Calculated properties

Crystal, Theory, Remark, Minimum adatom–W distance at the TS of the lowest-barrier hop [Å], Elevation above the unadsorbed surface's outermost atom at the activated state of the easiest hop [Å], Bader charge at the transition state of the lowest-barrier hop [e], Magnitude of the Hirshfeld atomic spin population N↑ − N↓ of the adatom at the easiest hop's saddle point [μB]
single adsorbed manganese atom on (110)-oriented tungsten strained 3% in biaxial tension, r2SCAN+rVV10, functionals disagree on its spin, 2.57, 2.10, 0.29, 4.35